As2FGaHf (P-6m2, hexagonal) by PET-MAD-S 1.6 (machine-learned potential) → formation energy -1.01 eV/atom